First-principles data

| formula | symmetry | system | theory | result |
|---|---|---|---|---|
| tetragonal BeZnGe2As4 | I-4, no. 82 | free carriers (electrons) | HSE06 + SOC | maximum power factor divided by relaxation time at 300 K with a Seebeck coefficient magnitude of at least 100 μV/K 5.2 ×10¹⁰ W/(m K² s); maximum power factor divided by relaxation time at 600 K with a Seebeck coefficient magnitude of at least 100 μV/K 52 ×10¹⁰ W/(m K² s) |
| tetragonal MgHgSi2As4 | I-4, no. 82 | - | DFT-r2SCAN | high-frequency dielectric constant ε∞ 11.5; ε_ion 3.36; RI 3.40; birefringence 0.070; reflectivity below the band gap 0.297; electronic dipole polarizability 35.2 Å³ per formula unit |